{"compound": "AuS2Cl", "space_group": "C2221", "system": "+1% uniaxial strain along [100], other dimensions held", "method": "PBEsol+D3", "calculated band gap [eV]": 1.2}
{"compound": "Ba2ScAuSe6", "space_group": "Fm-3m", "method": "MACE-MPA-0 (machine-learned potential)", "formation energy [eV/atom]": -1.0}
{"compound": "monoclinic O1 Pr1 Se2 V1", "space_group": "C2/m", "system": "(001) biaxial strain, ε = -1%", "method": "r2SCAN meta-GGA", "density of states within about 0.2 eV of the Fermi level [states/eV per atom]": 0.255, "spin polarisation near the Fermi level [%]": 88.10, "largest spin moment on one atom [μB]": 1.898}
{"compound": "Li3PuO4", "space_group": "I4/mmm", "method": "HSE06 hybrid DFT", "largest spin moment on one atom [μB]": 3.402}
{"compound": "trigonal Pt3 Se7 Te1 Zr1", "space_group": "P3m1", "system": "+1.5% uniaxial deformation along [11-20]", "method": "rev-vdW-DF2", "volume [Å³/atom]": 23}
{"compound": "triclinic Cs2 O2 Pb1", "space_group": "P-1", "method": "r2SCAN meta-GGA", "longest distance from O to its first shell of neighbours [Å]": 2.268}
{"compound": "monoclinic C2 Cr3 N2 Ti1", "space_group": "C2/m", "method": "PET-OMat-S (machine-learned potential)", "bulk modulus [GPa]": 259}
{"compound": "trigonal Nb10 Si7", "space_group": "P-31m", "method": "r2SCAN meta-GGA", "bulk modulus [GPa]": 198}